ordered GaTe0.5Se0.5 (space group P3m1) / PBE+D3(BJ) / harmonic average of the effective mass of holes over crystal directions 0.178 m_e
ordered Na2Se0.75S0.25 (space group Pm-3m) / PBEsol (remark: doubtful) / harmonic average of the effective mass of holes over crystal directions 0.779 m_e
In2AlP2As (space group P3m1) / LDA / harmonic average of the effective mass of holes over crystal directions 0.132 m_e
ordered SnS1.5Se0.5 (space group C2/m), 2D sheet, 2 layers thick / PBE+D3(BJ) / harmonic average of the effective mass of holes over crystal directions 0.359 m_e
WMoS2Se2 (space group Cm), 2D sheet, 2 layers thick / optB88-vdW / harmonic average of the effective mass of holes over crystal directions 1.173 m_e
TeSe11 (space group C2) / PBE+D3(BJ) / harmonic average of the effective mass of holes over crystal directions 0.200 m_e / GH 19.17 GPa / Hill-averaged Young's modulus 47.15 GPa / maximum phonon frequency at Γ (simulation cell) 218.3 cm-1 / ΔE_mix vs. P3121 Te and P3121 Se 2.759 meV atom⁻¹ / νH 0.230
ZnSnP2 (zinc tin phosphide) (space group Fdd2) / PBEsol / harmonic average of the effective mass of holes over crystal directions 0.145 m_e
MgZnCdO3 (space group Cm) / PBEsol / harmonic average of the effective mass of holes over crystal directions 0.549 m_e / ΔE_mix vs. Cm MgZn2O3 and Cm MgCd2O3 0.944 meV atom⁻¹
AlGaZnO4 (space group R3m) / PBE (remark: doubtful) / harmonic average of the effective mass of holes over crystal directions 1.231 m_e
Ga3Al2AsSb4 (space group Cm) / PBEsol / harmonic average of the effective mass of holes over crystal directions 0.091 m_e / GH 31.98 GPa / Hill-averaged Young's modulus 80.51 GPa / νH 0.259 / HV (empirical estimate) 4.828 GPa
WMo3Te6S2 (space group Pm) / LDA / harmonic average of the effective mass of holes over crystal directions 1.778 m_e
Sn2Ge6S3Se5 (space group Pm) / rev-vdW-DF2 / harmonic average of the effective mass of holes over crystal directions 0.345 m_e
ZrPtS2Se2 (space group Pm) / rev-vdW-DF2 / harmonic average of the effective mass of holes over crystal directions 0.715 m_e
Pb4HfZrSn2O12 (space group Amm2) / AM05 / harmonic average of the effective mass of holes over crystal directions 0.650 m_e
2H-WSSe (space group P63mc) / PBE+D3(BJ) / harmonic average of the effective mass of holes over crystal directions 0.707 m_e
In6Se5S (space group Cm) / vdW-DF-cx / harmonic average of the effective mass of holes over crystal directions 0.151 m_e
Hf3S5Se (space group R3), 2D sheet, layer count 1 / LDA / harmonic average of the effective mass of holes over crystal directions 0.216 m_e
MnCrAl2O4Cl4 (space group Fmm2) / r²SCAN+rVV10 (remark: doubtful) / harmonic average of the effective mass of holes over crystal directions 1.708 m_e
ordered In0.6Al0.4As (space group Imm2) / PBEsol / harmonic average of the effective mass of holes over crystal directions 0.333 m_e
WMo3O12 (space group Cm), sheet, 1 layer / rev-vdW-DF2 / harmonic average of the effective mass of holes over crystal directions 1.190 m_e
SnSi2S2O4 (space group P1) / PBE+D3 (remark: doubtful) / harmonic average of the effective mass of holes over crystal directions 1.869 m_e
BiSeI (space group Pnma) / GLLB-SC / harmonic average of the effective mass of holes over crystal directions 1.078 m_e
CrOCl (chromium(III) oxychloride) (space group Pmmn), 2D sheet, 3 layers thick / rVV10 / harmonic average of the effective mass of holes over crystal directions 0.733 m_e / max. atomic spin moment ms 2.400 μ_B
Ga2AlInO6 (space group Cm) / WC / harmonic average of the effective mass of holes over crystal directions 3.303 m_e
WMo2S3Se3 (space group Cm) / PBE+D3(BJ) / harmonic average of the effective mass of holes over crystal directions 0.776 m_e
Ba6N2AsP (space group Fm-3m) / r²SCAN (remark: doubtful: the gap is so narrow that the bands may be inverted) / harmonic average of the effective mass of holes over crystal directions 0.430 m_e
ordered ZrSe0.75S1.25 (space group P1) / r²SCAN+D3(BJ) / harmonic average of the effective mass of holes over crystal directions 0.439 m_e / ΔE_mix vs. P21/c ZrS2 and P21/c ZrSe2 17.77 meV atom⁻¹
ScInAl6N8 (space group Cm) / PBEsol / harmonic average of the effective mass of holes over crystal directions 2.237 m_e / maximum phonon frequency at Γ (simulation cell) 806.4 cm-1 / ΔE_mix vs. P3m1 InAl3N4 and P3m1 ScAl3N4 -6.302 meV atom⁻¹
SrPbZrTiO6 (space group Pm) / PBE (remark: doubtful) / harmonic average of the effective mass of holes over crystal directions 1.732 m_e
KTlTiF6 (space group P3m1) / PBEsol / harmonic average of the effective mass of holes over crystal directions 1.980 m_e / GH 10.46 GPa / Hill-averaged Young's modulus 28.09 GPa / maximum phonon frequency at Γ (simulation cell) 582.3 cm-1 / ΔE_mix vs. P-3m1 K2TiF6 and P-3m1 Tl2TiF6 3.514 meV atom⁻¹ / νH 0.342
Cd4Zn2Te3S3 (space group C2) / WC / harmonic average of the effective mass of holes over crystal directions 0.178 m_e
ordered Ga0.5Al0.5P (space group P-4m2) / PW91 / harmonic average of the effective mass of holes over crystal directions 0.284 m_e